First-principles data

At the ωB97M-V//ωB97X-D3(BJ) level, the gas-phase dissociation Ta(NEt)I3⁻ → Ta(NEt)I2 + I⁻ (remark: not checked against measurements) shows a dissociation energy at 0 K of 2.24 eV.
According to r2SCAN+rVV10, the band of the twist of SiH2 bonded to Ge and Si (mixed with the wag of SiH2 bonded to Ge and Si; one mode per cell) at the reacting site after the step Si2H6(g) → Si2H5* + H* (at the two atoms of one dimer (bare Si and bare Ge)) on silicon (001) (clean, 2x1 reconstruction) (2.4 nm² supercell) (remark: the product may have lower forms) has a harmonic wavenumber of 653 cm-1.
At the HSE06 on r2SCAN geometries level, an O atom (bonded to 3 Ga; 3.71 Å from the defect) at an O vacancy (charge 0; the missing O was bonded to 3 Ga; nearest metals Ga at 1.5 Å, Ga at 1.6 Å, Ga at 2.2 Å, Ga at 3.5 Å and Ga at 3.9 Å) in amorphous In-Ga-O with In:Ga = 1:5 (remark: such values missed their lab check; a learned potential made the glass) shows a quadrupole coupling C_Q of ¹⁷O of 5.07 MHz.
At the PBEsol on HSE06 geometries level, a B_{Si} center in Si₂N₂O [No. 36] (charge +1, spin 1, about C1 symmetry, nucleus: Si with 1 O at 1.60 Å and 3 N at 1.70 to 1.82 Å, 1.82 Å from the atom with the most spin) (remark: the isotropic part lacks core polarization) shows an isotropic ²⁹Si hyperfine coupling a of 10.1 MHz and an axial ²⁹Si hyperfine coupling b (A∥ = a + 2b) of 0.16 MHz.
According to HSE06 on r2SCAN+rVV10 geometries, Si-doped wurtzite GaN with Si on 18.8% of cation sites and charge-compensating vacancies on 6.25% of cation sites (zero stress, one Ga₃₆Si₉N₄₈ special quasirandom structure (SQS)) (remark: this method missed its lab check) has a calculated band gap (counting any defect levels) of 3.08 eV.
At the r2SCAN meta-GGA level, an In atom (bonded to 5 O; 3.96 Å from the defect) at an O vacancy holding one H (charge +1; as H on metal; the missing O was bonded to 3 In and 1 Zn; nearest metals In at 1.9 Å, In at 2.5 Å, Zn at 2.6 Å, In at 2.7 Å and In at 3.3 Å) in amorphous In-Ga-Zn-O (In:Ga:Zn = 2:1:1) (remark: not checked against measurements; a learned potential made the glass; includes a lasting rearrangement of the glass; without the cell's charged background, about 0.2 eV higher per unit of positive charge; with the core hole its sign may differ) shows an initial-state In 1s binding-energy shift (relative to its element's mean in the defect-free film) of 0.27 eV and an initial-state In 1s binding-energy shift (relative to the same atom without the defect) of -0.07 eV.
At the DFT-LDA level, AbA BaB AbA BaB AbA-stacked 5-layer WSe₂ (sites labeled bottom to top, uppercase for anions and lowercase for cations) (remark: not checked against measurements) shows a spacing between the facing atomic planes of layers 1 and 2 (from the bottom) of 3.067 Å, a spacing between the facing atomic planes of layers 2 and 3 (from the bottom) of 3.076 Å, a spacing between the facing atomic planes of layers 3 and 4 (from the bottom) of 3.076 Å and a spacing between the facing atomic planes of layers 4 and 5 (from the bottom) of 3.067 Å.
According to HSE06 ΔSCF on r2SCAN+rVV10 geometries, a C atom (in C2H5O2; bonded to 3 H and C) of reacted acetic acid (turned into C2H5O2 (with H from the slab, on Si)) on H-terminated Si₀.₅Ge₀.₅(100)-(2×1) (one H per dimer atom) (coverage 0.82 × 10¹⁴ cm⁻²) (remark: one random arrangement of the alloy; other products may be lower) has a core-level C 1s binding energy (from the vacuum level of the adsorbate-free surface, calibrated to one measured line) of 289.94 eV.